Calculated properties

Compound  Symmetry  Functional  Tc obtained by solving the anisotropic Eliashberg equations [K]
Rh2IrO6  C2/m  anisotropic Eliashberg theory in PBEsol  0.0
Zr2TcAg  P4/mmm  anisotropic Eliashberg theory in PBEsol  2.9
TlTe  Fm-3m  anisotropic Eliashberg theory in PBEsol  2.4
La2N  I41/amd  anisotropic Eliashberg theory in PBEsol  5.1
rhombohedral Ra2CuCd  R3m  anisotropic Eliashberg theory in PBEsol  0.0
tetragonal La2Te  I4/mmm  anisotropic Eliashberg theory in PBEsol  3.1
cubic LuTl3  Pm-3m  anisotropic Eliashberg theory in PBEsol  1.3
tetragonal Ti3Nb3HgIn  P4mm  anisotropic Eliashberg theory in PBEsol  0.5
B2 PdBe  Pm-3m  anisotropic Eliashberg theory in PBEsol  0.9
orthorhombic PdSe2  Pnnm  anisotropic Eliashberg theory in PBEsol  5.1
hexagonal NiGa  P6/mmm  anisotropic Eliashberg theory in PBEsol  0.0
cubic MgAl2  Fd-3m  anisotropic Eliashberg theory in PBEsol  1.0
hexagonal BaCuP  P63/mmc  anisotropic Eliashberg theory in PBEsol  0.0
cubic SrYTl2  Fm-3m  anisotropic Eliashberg theory in PBEsol  0.6
cubic PdTeSe  P213  anisotropic Eliashberg theory in PBEsol  3.9
cubic HgPo  Fm-3m  anisotropic Eliashberg theory in PBEsol  4.3
Ca3Rh4Sn4  I-43m  anisotropic Eliashberg theory in PBEsol  0.0
tetragonal Ba4Hg2P  P4/mmm  anisotropic Eliashberg theory in PBEsol  1.2
cubic Sc3PbN  Pm-3m  anisotropic Eliashberg theory in PBEsol  1.2
cubic LiRuGa2  Fm-3m  anisotropic Eliashberg theory in PBEsol  3.2
Ba2Mg  I4/mmm  anisotropic Eliashberg theory in PBEsol  0.3
CsCl-type LiPd  Pm-3m  anisotropic Eliashberg theory in PBEsol  0.0
rhombohedral RaBaPt  R3m  anisotropic Eliashberg theory in PBEsol  0.0
rhombohedral Li2BC  R3m  anisotropic Eliashberg theory in PBEsol  0.0